Computed values

## NaIn₂Sb (P2₁2₁2₁, orthorhombic)
r2SCAN meta-GGA results
magnetic moment: 0.00 μB per atom

## potassium cyanide (Imm2, orthorhombic)
GGA-PBE results
magnetic moment: 0.00 μB per atom

## Rh₃TlB (Pm3̄m, cubic)
r2SCAN meta-GGA results
magnetic moment: 0.00 μB per atom

## RbBiSe₂ (R3̄m, rhombohedral)
GGA-PBE results
magnetic moment: 0.00 μB per atom